DFT results

formula	symmetry	method	excess enthalpy over a mechanical mixture of Pm In2GaAlN4 and Pm In2GaAlAs4 [meV/atom]
In2GaAlAsN3	#6	DFT (LDA)	90.17